First-principles data

## Ni(tmeda)Cl2 adsorbed on Ni/Si-terminated NiSi(010) (axes b < a < c), tmeda: tetramethylethylenediamine
detailed balance with unit sticking on RPBE//rev-vdW-DF2 results
remark: the same calculation in rev-vdW-DF2 missed its lab check on binding energies; may be bound too weakly, as this method favours another spin; some starts fell apart, so it may be short-lived
log10 of the rate constant for desorption in s⁻¹ at 200 °C: 6.7
log10 of the rate constant for desorption in s⁻¹ at 300 °C: 8.6
log10 of the rate constant for desorption in s⁻¹ at 400 °C: 9.9

## gaseous RuF3, name: ruthenium trifluoride
ωB97M-V//ωB97X-D3(BJ) results
remark: a ground state's spin is unsure
energy change on structural relaxation of the cation after vertical ionization: -0.32 eV

## (100) surface of AgCl, reaction Ag* + Cl* + 2 PMe3(g) → Ag vacancy + AgCl(PMe3)2(g) at a top Ag atom (originally bonded to 4 Cl), 1.81 nm² cell
RPBE//r2SCAN+rVV10 results
remark: not checked against measurements; the whole slab distorted, so it may not be the real surface
overall reaction energy per removed atom: -0.86 eV

## gas-phase reaction YBr3 + NH3 → YBr2(NH2) + HBr
ωB97M(2)//PBE0-D3(BJ) results
remark: not checked against measurements
ΔH_298K for the reaction: 113.2 kJ mol⁻¹

## amorphous In-Zn oxide (In:Zn = 5:1), O atom (bonded to 2 In and 2 Zn; 3.62 Å from the defect) at interstitial H (charge +1; as a hydroxyl; nearest metals In at 2.4 Å, Zn at 2.5 Å, In at 2.6 Å, Zn at 2.9 Å and In at 3.2 Å)
DFT-r2SCAN results
remark: such values missed their lab check; a learned potential made the glass
¹⁷O NMR quadrupolar coupling parameter C_Q: 1.22 MHz
quadrupole asymmetry parameter η: 0.57

## CaZn$_{2}$Al$_{2}$ [I4/mmm]
DFT-PBEsol results
remark: not checked against measurements
ρ₀λ product along a (constant mean free path approximation): 11.1 ×10⁻¹⁶ Ω m²
ρλ along the c axis at constant λ: 12.2 ×10⁻¹⁶ Ω m²
(ρ₀λ)_avg, average over transport directions, constant mean free path: 11.4 ×10⁻¹⁶ Ω m²

## scission of the Si-N bond of Si(NHSiH$_{3}$)$_{2}$F-NHSiH$_{3}$ (a Si3N4 model cluster) by H$_{2}$PO$_{4}$⁻ in aqueous solution, 3 further explicit waters, etchant at 1 mol/L, associative path
r2SCAN-D4/SMD//B3LYP-D4 results
remark: this method missed its lab check; ωB97M-V's Si-N barriers are far below those from measured etch rates
effective activation Gibbs energy at 25 °C (maximum rise above the lowest preceding minimum, reactants included): 35.1 kJ mol⁻¹
log10 of the per-bond transition state theory rate in s⁻¹ at 25 °C in 1 M etchant: 6.6

## AlN, C substituting for N (CN), neutral, 1 unpaired electron
DFT-HSE06 results
remark: from a small supercell, whose images affect the defect strongly
distance between C and its nearest Al neighbour: 1.93 angstrom
spring constant for stretching between carbon and the closest aluminum atom: 10.4 eV/Å²
distance from C to each of its 2nd to 3rd closest Al neighbors: 1.95 angstrom
C–Al stretching force constant for the 2nd to 3rd nearest Al atoms: 8.6 eV/Å²
C–Al distance (4th nearest Al atom): 1.99 angstrom
spring constant along the line from carbon to the 4th closest aluminum atom: 5.4 eV/Å²

## uncovered W(110) vs. NH$_{2}$/NH-terminated amorphous Si$_{3}$N$_{4}$ (4.3 and 4.3 per nm² respectively), initial uptake of bis(ethylbenzene)molybdenum after the inhibitor butanal (100 Pa; a full layer wherever it stays), precursor at 10 Pa
transition-state theory on optB88-vdW//r2SCAN+rVV10 (no better than guessing on published processes) results
remark: r2SCAN+rVV10 missed its lab check on sticking probabilities; first steps on ideal surfaces, not a film's selectivity; one patch of a glass that a learned potential made; the slab has a lower form; this approach missed its lab check on selectivity; uptake on Si3N4 is rough; uptake on W(110) may be too high
log10 of the W(110)/Si$_{3}$N$_{4}$ uptake rate ratio at 150 °C: -3.0
log10 of the W(110)/Si$_{3}$N$_{4}$ uptake rate ratio at 250 °C: -2.3
log10 of the W(110)/Si$_{3}$N$_{4}$ uptake rate ratio at 350 °C: -1.9

## bare Co(0001), reaction CoCp2 → C10H9Co* + H* (by C-H scission; CoCp2 = bis(cyclopentadienyl)cobalt) at a full inhibitor layer of bis(dimethylamino)dimethylsilane (bound by SiMe2(NMe2)2 → SiC6H17N2* + ½ H2; 0.7 per nm²), 1.47 nm² cell
optB88-vdW//r2SCAN+rVV10 results
remark: not checked against measurements
reaction energy to the adsorbed products, relative to the separated reactants: -1.61 eV

## α-cristobalite SiO2(101) with 2.4 OSiMe3 and 2.4 OH per nm², O atom (in CO2; bonded to C, and to Si of the surface; accepting an H bond from O) of reacted CO2 (turned into C2H3O2 (with CH3 from the slab, on Si)), coverage 0.61 per nm²
PBEsol ΔSCF on r2SCAN+rVV10 geometries results
remark: not checked against measurements; one of several forms of this termination; other products may be lower
O 1s core-level shift with respect to C-bound O in gaseous CO$_{2}$: -3.38 eV

## SiC [P6$_{3}$mc], 4H polytype, in biaxial tension in (0001), equal strains in the plane, free along its normal
DFT-r2SCAN results
out-of-plane strain at 24% biaxial strain: -2.3 %
out-of-plane strain at 26% biaxial strain: -2.5 %

## oxygen vacancy with 2 incorporated hydrogen atoms near the interface of amorphous SiO$_{2}$ on amorphous InGaZnO$_{4}$, 2.2 Å into the amorphous InGaZnO4 from interface 1
DFT-HSE06 results
remark: one site in one model; one charge is only metastable; the glass itself may hold the carrier; the passivant doesn't stay bonded at the defect; includes a wider rearrangement of the stack; an unsure charge correction; this method missed its lab check
defect level (+4/+2) above E$_{V}$ of a-InGaZnO$_{4}$: 3.00 eV

## wurtzite AlN with Mg on 16.7% of the cation sites and Zr on 16.7% of the cation sites, (0001) film at 0% biaxial strain, one quasi-random Al32Mg8Zr8N48 cell
DFT (LDA) results
remark: the same calculation in r2SCAN+rVV10 missed its lab check
ε$_{∞}$ perpendicular to c: 5.33
ε$_{∞}$,∥: 5.59

## amorphous In-Zn oxide (In:Zn = 1:5), Zn atom (bonded to 4 O; 3.39 Å from the defect) at interstitial H (charge -1; as a hydroxyl; nearest metals In at 2.3 Å, Zn at 2.4 Å, Zn at 2.5 Å, Zn at 2.5 Å and Zn at 2.6 Å)
DFT-r2SCAN results
remark: not checked against measurements; a learned potential made the glass; metals trap two of the electrons, and in HSE06 such forms are almost never as stable as charge +1; without the cell's charged background, about 0.2 eV higher per unit of positive charge; with the core hole its sign may differ
initial-state chemical shift of the Zn 1s binding energy from its mean in the defect-free film: -0.13 eV
Zn 1s BE shift (initial state only, same atom, defective minus pristine): -0.01 eV

## reaction SiHF$_{2}$(g) + e⁻ → SiF$_{2}$⁺(g) + H(g) + 2e⁻
ωB97M-V//ωB97X-D3(BJ) results
remark: not checked against measurements
thermodynamic threshold energy at 0 K: 12.35 eV

## OH-terminated a-HfO$_{2}$, 6.7 OH/nm², etch step HF(g) → F (on 1 Hf) + H (on 1 O) (HF splitting its H-F bond, starting over Hf and O), 1.19 nm² cell
transition-state theory on r2SCAN+rVV10 results
remark: not checked against measurements; one patch of a glass that a learned potential made
common logarithm of the elementary-step rate constant in s⁻¹ at 25 °C, referenced to the adsorbed state: 9.7
common logarithm of the elementary-step rate constant in s⁻¹ at 250 °C, referenced to the adsorbed state: 10.8
common logarithm of the elementary-step rate constant in s⁻¹ at 600 °C, referenced to the adsorbed state: 11.4

## amorphous phase of In-Ga-Zn-O with 10:1:1 cation stoichiometry, O vacancy (charge +1; the missing O was bonded to 2 In and 1 Ga; nearest metals Ga at 2.0 Å, In at 2.3 Å, In at 2.7 Å, Zn at 3.6 Å and Ga at 3.8 Å)
DFT-HSE06 results
remark: not checked against measurements; a learned potential made the glass
E(q) − [E(q+1) + E(q−1)]/2 (positive means charge state q is never stable): 1.73 eV

## perovskite BaTiO3 with 7 Zr for Ti in 8 formula units, one quasi-random cell, stress-free, space group P1, pseudocubic axes a ≤ b ≤ c
PBEsol on r2SCAN+rVV10 geometries results
remark: not checked against measurements; its symmetry isn't settled
average Born effective charge of Ti along the a axis: 6.25 e
average Born dynamical charge of Ti along b: 6.25 e
average dynamical effective charge of titanium in the c direction: 6.26 e
average Born effective charge of O along the a axis: -2.98 e
average Born dynamical charge of O along b: -2.98 e
average dynamical effective charge of oxygen in the c direction: -2.98 e

## clean TiN(100) versus amorphous SiO$_{2}$ with a surface OH density of 4.1 per nm², initial uptake of (benzene)(1,3-cyclohexadiene)ruthenium after the inhibitor bis(dimethylamino)dimethylsilane (100 Pa; a layer with a one-molecule gap in each cell wherever it stays), precursor at 10 Pa
transition-state theory on optB88-vdW//r2SCAN+rVV10 (no better than guessing on published processes) results
remark: r2SCAN+rVV10 missed its lab check on sticking probabilities; first steps on ideal surfaces, not a film's selectivity; one patch of a glass that a learned potential made; the slab has a lower form; this approach missed its lab check on selectivity; uptake on SiO2 is rough; uptake on TiN(100) is rough
log₁₀ of the uptake selectivity ratio, TiN(100) over SiO$_{2}$, at 150 °C: 16.0
log₁₀ of the uptake selectivity ratio, TiN(100) over SiO$_{2}$, at 250 °C: 14.4

## amorphous In-Ga oxide (In:Ga = 2:1), In atom (bonded to 7 O at 2.07 to 2.46 Å), defect-free, quenched sample 2
LAK on r2SCAN geometries results
remark: such values missed their lab check, which had only other elements; a learned potential made the glass
¹¹⁵In quadrupolar coupling constant C_Q: -288 MHz

## MoP [P-6m2], self-supporting film (orientation (0001), thickness 3.02 nm), 19 atomic layers, both faces P-terminated, 300 K, current along [1-100]
DFT-r2SCAN results
remark: not checked against measurements
width-normalized ballistic conductance: 20.4 G₀/nm
conductance per unit cross-section in the ballistic limit: 0.524 ×10¹⁵ S/m²
ratio of ballistic conductance per cross-sectional area to that of the bulk: 0.882
σ/σ$_{bulk}$ (same constant τ): 0.666

## bare Si(001) slab with the (2×1) reconstruction, band of the rock of SiH2 bonded to C and Ge (mixed with the rock of CH3 bonded to Si; one mode per cell) at the reacting site after the step SiH3CH3(g) → SiH2CH3* + H* (at neighbouring atoms of two dimers in one row (bare Ge and bare Ge)), 2.4 nm² cell
r2SCAN+rVV10 results
remark: not checked against measurements; this method's intensities are noisy on Si and Ge, and weak ones by twofold or more; the product may have lower forms
IR intensity per cell from the dynamic dipole normal to the surface: 0.5 km/mol

## Mo substituting for W at the (112)[1-10] symmetric tilt grain boundary in C11b WSi2, substituting on the most compressed W site, one solute atom per 0.82 nm²
DFT-r2SCAN results
remark: not checked against measurements
energy of the segregated solute minus that of the solute on a substitutional site in bulk WSi$_{2}$: -0.01 eV